First-principles data

rev-vdW-DF2 predicts that an ordered monolayer of C6H6O (R-OH → RO* + ½ H2, R = phenyl) on clean Ni(111) single-crystal surface (grafting density 4.81 molecules/nm², 2 per simulation cell) (remark: this kind of calculation missed its lab check; such tilts were far too large) has a mean tilt of the tails from the surface normal of 9.5 degrees.
rev-vdW-DF2 gives an ordered monolayer of the thiol C12H23F3S (R-SH → RS* + H*, R = 12,12,12-trifluorododecyl, H* on a surface anion) on clean wurtzite ZnO(10$\bar{1}$0) (grafting density 2.39 molecules/nm², 2 per simulation cell) (remark: this kind of calculation missed its lab check; such tilts were far too large) a mean tilt of the tails from the surface normal of 64 degrees.
rev-vdW-DF2 predicts that an ordered monolayer of the thiol C8H18S (R-SH → RS* + ½ H2, R = octyl) on bare Nb(110) (3.72 molecules per nm², 2 per cell) (remark: this kind of calculation missed its lab check; such tilts were far too large) has a mean tilt of the tails from the surface normal of 46.5 degrees.
rev-vdW-DF2 predicts that an ordered monolayer of the amine C4H11N (R-NH2 → RNH2*, R = butyl) on clean α-Al$_2$O$_3$(1$\bar{1}$02) surface (grafting density 2.74 molecules/nm², 2 per simulation cell) (remark: this kind of calculation missed its lab check; such tilts were far too large) has a mean tilt of the tails from the surface normal of 78.5 degrees.
rev-vdW-DF2 gives an ordered monolayer of the alcohol C8H18O (R-OH → RO* + H*, R = octyl, H* on a surface anion) on bare monoclinic ZrO2(-111) (4.51 molecules per nm², 2 per cell) (remark: this kind of calculation missed its lab check; such tilts were far too large; protons moved, so the layer isn't quite the equation's product) a mean tilt of the tails from the surface normal of 41.5 degrees.
rev-vdW-DF2 predicts that an ordered monolayer of the phosphonic acid C7H9O3P (R-PO(OH)2 → RPO3H* + ½ H2, R = benzyl) on bare Ta(110) (5.21 molecules per nm², 2 per cell) (remark: this kind of calculation missed its lab check; such tilts were far too large) has a mean tilt of the tails from the surface normal of 21.5 degrees.
rev-vdW-DF2 gives an ordered monolayer of the carboxylic acid C9H18O2 (R-COOH → RCOO* + ½ H2, R = octyl) on uncoated ZrN(100) substrate (grafting density 3.82 molecules/nm², 2 per simulation cell) (remark: this kind of calculation missed its lab check; such tilts were far too large) a mean tilt of the tails from the surface normal of 47.5 degrees.
rev-vdW-DF2 predicts that an ordered monolayer of the amine C12H27N (R-NH2 → RNH2*, R = dodecyl) on bare tetragonal SrTiO3(001), TiO2-ended (grafting density 4.95 molecules/nm², 3 per simulation cell) (remark: this kind of calculation missed its lab check; such tilts were far too large) has a mean tilt of the tails from the surface normal of 27.3 degrees.